First-principles data

[r²SCAN shifted to the HSE06 gap] YCrO4F (space group C2/m): refractive index at long wavelengths = 1.95, electronic permittivity = 3.81, refractive index at 589 nm = 2.02, birefringence at long wavelengths = 0.118, birefringence at 589 nm = 0.134, Abbe number = 18
[r²SCAN shifted to the HSE06 gap] K2Zn3RuF12 (space group R-3m): refractive index at 589 nm (across c) = 1.50, refractive index at 589 nm (along c) = 1.51